{"compound": "LiMg7B16", "space_group": "#191", "method": "r²SCAN", "shear modulus of elasticity [GPa]": 123, "tensile modulus [GPa]": 288}
{"compound": "KDyO2", "space_group": "R-3m", "method": "HSE", "remark": "4f moments left out", "total magnetic moment per atom [μB/atom]": 0.00}
{"compound": "CaGd2O3", "space_group": "#139", "method": "r²SCAN", "ρ [g/cc]": 7.81, "ΔE vs. competing phases [meV per atom]": 98, "E_coh per atom [eV per atom]": 6.15, "density of states at the Fermi level [per eV per atom]": 0.18}
{"compound": "Li4In6Se11", "space_group": "#5", "method": "HSE", "theoretical band-gap energy [eV]": 2.06}